compound, space group, case, method, remark, mean density of states in a window of roughly ±0.4 eV centred on EF [states/eV per atom]
Ta3Ti3BSi2, P-62m, 1 + 1 superlattice, DFT-PBE, doubtful, 0.673